With transition-state theory on r²SCAN+rVV10, we obtain for the reaction O-[C3H9Si]* + Hf(NMe2)4 → O-Hf(NMe2)3* + [C3H9Si]NMe2 (Hf(NMe2)4 = tetrakis(dimethylamido)hafnium) at a full inhibitor layer of (dimethylamino)trimethylsilane (bound by SiMe3(NMe2) + H* → SiC3H9* + C2H7N; 2.7 per nm²), less one molecule per cell, on amorphous MoO3 with 4.1 OH per nm² (a model of molybdenum's native oxide) (1.46 nm² cell, gas at 10 Pa) (remark: not checked against measurements; from a constrained structure, not a true saddle; its electronic state is in doubt; may be too low, as electrons probably enter the slab's coarsely sampled conduction band; one patch of a glass that a learned potential made; with estimated vibrations) a log10(A / s⁻¹) for the reaction from the adsorbed state at 250 °C of 12.6 and a log10 of the forward rate constant from the adsorbed state (s⁻¹) at 250 °C of -17.0.

Calculations on the reaction MoO2(NH)Cl2* + H* → MoO2(NH)Cl* + HCl* on Mo/N-terminated β-Mo2N(001) with harmonic transition-state theory on optB88-vdW//rev-vdW-DF2 (remark: the same calculation in rev-vdW-DF2 missed its lab check on barriers; only an estimate, as no saddle converged) yield a log10 of the forward rate constant in s⁻¹ at 200 °C, per site at unit coverages of -8.1, a log10 of the forward rate constant in s⁻¹ at 300 °C, per site at unit coverages of -4.3 and a log10 of the forward rate constant in s⁻¹ at 400 °C, per site at unit coverages of -1.6.

With DFT-HSE06, we obtain for the N_{O} defect in ordered Hf0.5Zr0.5O2 in #7 (polar orthorhombic phase, Hf and Zr in alternate (001) planes, charge 0, spin 1/2, on the O site with 2 Hf and 1 Zr at a mean 2.11 Å, about C1 symmetry, nucleus: N with 2 Hf at 2.10 to 2.18 Å and 1 Zr at 2.20 Å, part of the defect and with the most spin) (remark: this charge is never the stable one) a ¹⁴N Fermi contact hyperfine constant of 18.5 MHz, an axial part b of the ¹⁴N hyperfine interaction (A∥ = a_iso + 2b) of 36.9 MHz, a ¹⁴N nuclear quadrupole coupling constant of 6.07 MHz, an electric field gradient asymmetry parameter of 0.15, a net unpaired spin inside the atomic Voronoi polyhedron of 0.841 electrons and a PAW-sphere s spin population of the atom of 0.017 electrons.

With DFT-r2SCAN, we obtain for an O atom (bonded to 2 Ga and 1 Zn at 1.82 to 1.99 Å) in a-In–Ga–Zn–O with cation ratio In:Ga:Zn = 2:2:1 (quenched, defect-free, sample ID 2) (remark: such values missed their lab check; a learned potential made the glass) a C_Q(¹⁷O) of 5.22 MHz and a quadrupolar asymmetry parameter ηQ of 0.47.

With RPBE on r²SCAN geometries, we obtain for vacancy-mediated Co diffusion in titanium carbide TiC in #225 (Ti-substitutional, in a pair with V_Ti, rich limits at Δμi = 0 or zero vacancy formation energy, whichever is reached first, without other compounds) (remark: the same calculation in r2SCAN missed its lab check; an upper bound; a lower path may be missing; diffusion in real samples may be far faster) an Ea for diffusion, equilibrium cv, Ti-rich of 8.63 eV and an Ea for diffusion, equilibrium cv, C-rich of 8.13 eV.

With DFT-r2SCAN, we obtain for a Ga atom (with a share of the trapped electrons; neighbours O at 1.89, 1.91 and 1.95 Å; nearest metal Ga at 2.48 Å; 3.94 Å from the defect) at interstitial H (charge -1; as a hydroxyl; nearest metals Ga at 2.3 Å, Zn at 2.4 Å, Ga at 2.5 Å, Ga at 2.6 Å and Ga at 2.7 Å) in Ga-Zn-O in the amorphous phase (Ga:Zn at. ratio 5:1) (remark: such values missed their lab check; a learned potential made the glass; metals trap two of the electrons, and in HSE06 such forms are almost never as stable as charge +1; includes a lasting rearrangement of the glass) a NQCC C_Q for Ga-71 of -24.5 MHz and a quadrupolar asymmetry parameter ηQ of 0.39.

With ωB97M-V//r²SCAN+rVV10, we obtain for the reaction Ni* + 2 Cl* + 2 pyridine(g) → Ni vacancy + NiCl2(py)2(g) (py = pyridine) at a top Ni atom (originally bonded to 5 Cl) on (10-14) NiCl2 (A = 1.44 nm² per surface cell) (remark: not checked against measurements; a structure isn't fully relaxed; another spin state is close in energy) a total reaction energy per atom removed of 0.80 eV.

Calculations on the aqueous cleavage of the Si-N bond of SiF3-NH2 (a cluster model of silicon nitride) by HF (3 further explicit waters, etchant at 1 mol/L, associative path) with PBE0-D3(BJ)/SMD//B3LYP-D4 (remark: this method missed its lab check) yield a Gibbs energy of the fourth transition state relative to the separated reactants (Si-N breaks and 3 H transfers, 25 °C) of 1.1 kJ/mol and a ΔG of the product complex vs. separated reactants (25 °C) of -89.8 kJ/mol.